DFT results

1. Ba2IrO3 (space group Immm), face: (0 1 0): r2SCAN, with faces that a learned potential relaxed and DFT didn't formation energy of a 5 nm particle, from slabs that a learned potential relaxed and DFT didn't -1.994 eV per atom
2. RbC4O3N2H4Cl (space group P21/c): r2SCAN, with faces that a learned potential relaxed and DFT didn't formation energy of a 5 nm particle, from slabs that a learned potential relaxed and DFT didn't -0.775 eV per atom
3. orthorhombic Y2TiO5: r2SCAN, with faces that a learned potential relaxed and DFT didn't formation energy of a 5 nm particle, from slabs that a learned potential relaxed and DFT didn't -3.606 eV per atom
4. HfMoN2 (space group Pnma): r2SCAN, with faces that a learned potential relaxed and DFT didn't formation energy of a 5 nm particle, from slabs that a learned potential relaxed and DFT didn't -1.042 eV per atom
5. Ge6 Hf5 Sc5 (space group Amm2, No. 38): r2SCAN+rVV10, with faces that a learned potential relaxed and DFT didn't formation energy of a 5 nm particle, from slabs that a learned potential relaxed and DFT didn't -0.553 eV per atom
6. Hf1 La1 O6 Sb1 (space group P312, No. 149), face: (0 0 1): r2SCAN, with faces that a learned potential relaxed and DFT didn't formation energy of a 5 nm particle, from slabs that a learned potential relaxed and DFT didn't -2.811 eV per atom
7. MgSn2O5 (space group Cmcm): r2SCAN, with faces that a learned potential relaxed and DFT didn't formation energy of a 5 nm particle, from slabs that a learned potential relaxed and DFT didn't -1.960 eV per atom
8. C2 Cl9 La5 (space group P-1, No. 2): r2SCAN, with faces that a learned potential relaxed and DFT didn't formation energy of a 5 nm particle, from slabs that a learned potential relaxed and DFT didn't -2.194 eV per atom